At the ωB97M-V//ωB97X-D3(BJ) level, the removal of one neutral hydrogen atom from a free, rearranged CH2FO⁺ ion to leave HCOF⁺ (parent molecule: fluoromethoxy radical) (remark: not checked against measurements) shows an E_diss at 0 K of 5.46 eV.
According to ωB97M-V//ωB97X-D3(BJ), gas-phase elimination of atomic hydrogen from IrHCl3⁺ yielding IrCl3⁺ (remark: not checked against measurements; a ground state's spin is unsure) has an E_diss at 0 K of 2.92 eV.
According to ωB97M-V//ωB97X-D3(BJ), the gas-phase dissociation SnMeCl⁻ → SnMe⁻ + Cl (remark: not checked against measurements) has an E_diss at 0 K of 4.34 eV.
According to ωB97M-V//ωB97X-D3(BJ), removal of one neutral fluorine atom from gaseous CFClBr⁻ to leave CClBr⁻ (remark: not checked against measurements) has an E_diss at 0 K of 4.69 eV.
According to ωB97M-V//ωB97X-D3(BJ), the gas-phase dissociation Ru(C2H4)(CO)4⁺ → Ru(CO)4⁺ + C2H4 (remark: not checked against measurements; far from the other functionals) has an E_diss at 0 K of 1.02 eV.
At the ωB97M-V//ωB97X-D3(BJ) level, the gas-phase dissociation CoCl2(NMe3)⁺ (in loosely held pieces) → CoCl2 + NMe3⁺ (remark: not checked against measurements; a ground state's spin is unsure) shows an E_diss at 0 K of 0.20 eV.
At the ωB97M-V//ωB97X-D3(BJ) level, the reaction Nb(SiH3)Cl4⁺(g, rearranged) → Nb(SiH3)Cl3(g) + Cl⁺(g) (remark: not checked against measurements) shows an E_diss at 0 K of 8.85 eV.
At the ωB97M-V//ωB97X-D3(BJ) level, the gas-phase dissociation Ru(allyl)Br⁺ → RuBr + allyl⁺ (remark: not checked against measurements; unsure, as CCSD(T) disagrees; a ground state's spin is unsure) shows an E_diss at 0 K of 2.99 eV.
At the ωB97M-V//ωB97X-D3(BJ) level, the gas-phase dissociation ZrCl2(NMe2)2⁺ → ZrCl2(NMe2) + NMe2⁺ (remark: not checked against measurements; a ground state's spin is unsure; the ion is taken intact, though it has a lower isomer) shows an E_diss at 0 K of 4.74 eV.
According to ωB97M-V//ωB97X-D3(BJ), the gas-phase dissociation GeMe2(SiH3)⁺ → GeMe(SiH3) + CH3⁺ (remark: not checked against measurements) has an E_diss at 0 K of 5.49 eV.
According to ωB97M-V//ωB97X-D3(BJ), gas-phase elimination of atomic hydrogen from SiH3(NSi2H6)⁺ yielding SiH2(NSi2H6)⁺ (remark: not checked against measurements) has an E_diss at 0 K of 1.26 eV.
According to ωB97M-V//ωB97X-D3(BJ), the gas-phase dissociation SnMeI3⁺ → SnMeI2 + I⁺ (remark: not checked against measurements) has an E_diss at 0 K of 3.83 eV.